Simulation summary

Task: estimate the r2SCAN meta-GGA result for In2BiTe (space group P4/mmm, no. 123).
Answer: formation energy -0.2 eV atom⁻¹

Task: estimate the r2SCAN meta-GGA result for CrH3 (space group R-3c, no. 167).
Answer: V/N 8 Å³/atom